formula	case	functional	remark	log10 of the forward rate constant in s⁻¹ at 200 °C	log10 of the forward rate constant in s⁻¹ at 300 °C	log10 of the forward rate constant in s⁻¹ at 400 °C
reaction Ru(dmbd)(CO)3* → Ru(dmbd)(CO)2* + CO* on Ru(0001) precovered with 1.3 dmbd per nm²	1.59 nm² cell, dmbd: 2,3-dimethylbutadiene	harmonic transition-state theory on RPBE//rev-vdW-DF2	a ligand is bound by another atom than usual; may be too fast, as any rise to the separated fragments isn't counted	13.0	13.1	13.1
dissociation of adsorbed MoO2Cl2 into adsorbed MoO2Cl and Cl on H-precovered Mo(110) (5.3 H atoms per nm²)	1.12 nm² cell	harmonic transition-state theory on rev-vdW-DF2	this method missed its lab check on clean surfaces' barriers; it may split as it lands; may be too fast, as any rise to the separated fragments isn't counted	8.3	9.1	9.6